Formula  Symmetry  System  Method  Remark  Result
Fr2PoCl4Br2  I4/mmm  neutral Po vacancy, 36-atom cell  TASK  doubtful: the cell's symmetry or starting geometry may have kept it from a lower structure  net spin magnetisation per cell 1.994 Bohr magnetons; maximum local spin moment 0.304 Bohr magnetons
ferroelectric lithium metatantalate  R3c, #161  Ba incorporated on the Ta sublattice (Ba_{Ta}), 1 in 8  AM05  -  net spin magnetisation per cell 3 Bohr magnetons; maximum local spin moment 0.551 Bohr magnetons
O₉SnSr₃Ti₂  P-3m1, #164  neutral Sr vacancy defect (Vac_{Sr}) (site 2 of 2), 30-atom cell  revTPSS  doubtful: the moment doesn't fit the electron count, so bands are partly filled on this k-mesh  net spin magnetisation per cell 1.899 Bohr magnetons; maximum local spin moment 0.177 Bohr magnetons
Cl₆GeLi₂Pb  R3, #146  Zn incorporated on the Li sublattice (Zn_{Li}) (site 1 of 2), 1 in 6  PBEsol  -  net spin magnetisation per cell 1 Bohr magnetons; maximum local spin moment 0.296 Bohr magnetons
wolframite-type MgWO4  P2/c  Mn substituting for Mg, 1 in 4  optPBE-vdW  -  net spin magnetisation per cell 5.001 Bohr magnetons
Cs₂O₁₃V₅  I4mm, #107  neutral O vacancy defect (Va_{O}) (site 1 of 4), 40-atom cell  PBEsol  doubtful: the moment doesn't fit the electron count, so bands are partly filled on this k-mesh  net spin magnetisation per cell 3.525 Bohr magnetons; maximum local spin moment 1.507 Bohr magnetons
Hf2TiVO8  Pmmm  neutral Ti-on-Hf antisite (site 2 of 2), 36-atom cell  MS-B86bl  -  net spin magnetisation per cell 3 Bohr magnetons; maximum local spin moment 1.038 Bohr magnetons
AgAlCoTi  P4mm, #99  neutral Co vacancy defect (Vac_{Co}), 32-atom cell  PBEsol  doubtful  net spin magnetisation per cell 2.428 Bohr magnetons
ordered CdS₀.₆Se₀.₄  C2, #5  neutral Cd vacancy defect (Vac_{Cd}) (site 3 of 3), 30-atom cell  r2SCAN+D3(BJ)  doubtful: the moment doesn't fit the electron count, so bands are partly filled on this k-mesh  net spin magnetisation per cell 1.778 Bohr magnetons; maximum local spin moment 0.336 Bohr magnetons
CsTe₅UZr  Pmma, #51  neutral U vacancy defect (Vac_{U}), 32-atom cell  LDA  doubtful  net spin magnetisation per cell 3.057 Bohr magnetons
dinickel orthosilicate spinel  -  Ag incorporated on the Si sublattice (Ag_{Si}), 1 in 4  vdW-DF-cx  -  net spin magnetisation per cell 12.97 Bohr magnetons; maximum local spin moment 1.494 Bohr magnetons
SbTaO4  Pnna  W substituting for Ta, 1 in 8  r2SCAN+rVV10  -  net spin magnetisation per cell 1 Bohr magnetons; maximum local spin moment 0.441 Bohr magnetons
Mg₂Ni₉V  P4/mmm, #123  Ta incorporated on the vanadium sublattice (Ta_{V}), 1 in 4  PBEsol  -  net spin magnetisation per cell 7.738 Bohr magnetons; maximum local spin moment 0.430 Bohr magnetons
Te4O9  R-3  Hf substituting for Te (6-fold site), 1 in 16  LDA  -  net spin magnetisation per cell 1.937 Bohr magnetons; maximum local spin moment 0.091 Bohr magnetons
InNbO4  P2/c  Er substituting for Nb, 1 in 4  OFR2  -  net spin magnetisation per cell 5 Bohr magnetons; maximum local spin moment 3.109 Bohr magnetons
lanthanum copper oxide  Cmce, #64  Co incorporated on the Cu sublattice (Co_{Cu}), 1 in 4  HSE06  -  net spin magnetisation per cell 2 Bohr magnetons; maximum local spin moment 2.573 Bohr magnetons
Mo₃S₅Se  P3m1, #156  Bi incorporated on the Mo sublattice (Bi_{Mo}) (site 2 of 3), 1 in 12  rVV10  doubtful  net spin magnetisation per cell 0.199 Bohr magnetons; maximum local spin moment 0.042 Bohr magnetons
O₃TiV  R-3, #148  Cl incorporated on the O sublattice (Cl_{O}), 1 in 24  SCAN+rVV10  -  net spin magnetisation per cell 1 Bohr magnetons; maximum local spin moment 2.342 Bohr magnetons
ordered In₀.₆₂₅Al₀.₃₇₅P₀.₃₇₅As₀.₆₂₅  Pm, #6  neutral As vacancy defect (Vac_{As}) (site 4 of 5), 32-atom cell  LDA  doubtful  net spin magnetisation per cell 0.061 Bohr magnetons; maximum local spin moment 0.017 Bohr magnetons
ordered CdS₀.₃₇₅Se₀.₆₂₅  P3m1, #156  Sb incorporated on the Se sublattice (Sb_{Se}) (site 2 of 5), 1 in 15  vdW-DF-cx  doubtful: the moment doesn't fit the electron count, so bands are partly filled on this k-mesh  net spin magnetisation per cell 0.556 Bohr magnetons; maximum local spin moment 0.118 Bohr magnetons
CuC₂NH₂Br  -  Te incorporated on the Br sublattice (Te_{Br}) in a sheet, 25% Te  PBEsol  doubtful  net spin magnetisation per cell 0.333 Bohr magnetons; maximum local spin moment 0.079 Bohr magnetons
cubic barium metastannate  Pm-3m, #221  Gd incorporated on the Ba sublattice (Gd_{Ba}), 25% Gd  r2SCAN  doubtful  net spin magnetisation per cell 6.844 Bohr magnetons; maximum local spin moment 6.958 Bohr magnetons
L12 Fe₃Pt  Pm-3m, #221  Si incorporated on the Pt sublattice (Si_{Pt}), 1 in 8  r2SCAN  doubtful  net spin magnetisation per cell 72.28 Bohr magnetons
ScHfRuCo  F-43m  Ir substituting for Co, 1 in 8  LDA  doubtful  net spin magnetisation per cell 0.014 Bohr magnetons
ordered In₀.₇₅Ga₀.₂₅P  I2₁2₁2₁, #24  neutral In vacancy defect (Vac_{In}) (site 2 of 3), 32-atom cell  PBEsol  doubtful: the moment doesn't fit the electron count, so bands are partly filled on this k-mesh  net spin magnetisation per cell 0.531 Bohr magnetons; maximum local spin moment 0.063 Bohr magnetons
At₂Cd  R-3m, #166  neutral Cd vacancy defect (Vac_{Cd}) (site 1 of 2), 24-atom cell  HLE17  -  net spin magnetisation per cell 2.019 Bohr magnetons; maximum local spin moment 0.245 Bohr magnetons
Fe₄HfMo  F-43m, #216  Sc incorporated on the Hf sublattice (Sc_{Hf}), 1 in 4  optB88-vdW  doubtful  net spin magnetisation per cell 24.04 Bohr magnetons
Cs₂LiO₄P  Cmc2₁, #36  Mg incorporated on the Li sublattice (Mg_{Li}), 1 in 4  PBEsol  -  net spin magnetisation per cell 1 Bohr magnetons; maximum local spin moment 0.045 Bohr magnetons
As2Se3  C2/m  V substituting for As (3-fold site), 1 in 12  TPSS  -  net spin magnetisation per cell 2 Bohr magnetons; maximum local spin moment 1.842 Bohr magnetons
magnesium metavanadate  C2/m, #12  Br incorporated on the O sublattice (Br_{O}) (2-fold site), 1 in 36  PBEsol  -  net spin magnetisation per cell 1 Bohr magnetons; maximum local spin moment 0.585 Bohr magnetons
Ba₄LiO₁₂Ru₃  Im-3m, #229  neutral O vacancy defect (Vac_{O}) (next to 1 Li and 1 Ru), 40-atom cell  HSE06  not the ground state; doubtful: the cells may be in different spin or electronic states, so their differences needn't come from the stated change  net spin magnetisation per cell 4.002 Bohr magnetons; maximum local spin moment 1.901 Bohr magnetons
B₂CsO₆Ta  Pmn2₁, #31  Re incorporated on the Ta sublattice (Re_{Ta}), 1 in 4  PBEsol0  -  net spin magnetisation per cell 2 Bohr magnetons; maximum local spin moment 1.033 Bohr magnetons